Simulation summary

orthorhombic C1 N3 Nb4 [Amm2], Amm2 ordering; PBEsol (remark: doubtful: it includes the strain energy of another functional's geometry); energy relative to the Cmm2 order: -1.779 meV/atom
In5Sc3N8 [P-42m]; PBEsol; energy relative to the Cmm2 order: 3.222 meV/atom
monoclinic Li3 Se2 Ta1 Te2 [Cm]; PBEsol; energy relative to the Cmm2 order: -0.002 meV/atom
orthorhombic Al2 In2 P3 Sb1 [Amm2], Ima2 ordering; r2SCAN (remark: doubtful: it includes the strain energy of another functional's geometry); energy relative to the Cmm2 order: 8.915 meV/atom